Calculated properties

monoclinic Ti2PtNiSi4 (Pm, monoclinic) by PET-OMat-S (machine-learned potential) → incompressibility 136 GPa
half-Heusler ZrCoAs by DFT (LDA) → incompressibility 179 GPa